DFT results

compound & system & method & remark & ¹⁷O quadrupole coupling constant (C_Q) [MHz] & quadrupolar asymmetry \\
\hline
amorphous InGaZnO$_{4}$ with a low mass density of 5.24 g cm⁻³ & O atom (bonded to 2 Ga and 1 Zn; 2.93 Å from the defect) at an O vacancy holding one H (charge -1; as H on metal; the missing O was bonded to 2 Ga and 2 Zn; nearest metals Ga at 1.8 Å, Zn at 2.5 Å, Ga at 2.9 Å, In at 3.3 Å and Zn at 3.5 Å) & r²SCAN & such values missed their lab check; a learned potential made the glass; it may ionize in a larger cell; metals trap two of the electrons, and in HSE06 such forms are almost never as stable as charge +1; includes a lasting rearrangement of the glass & 5.22 & 0.60 \\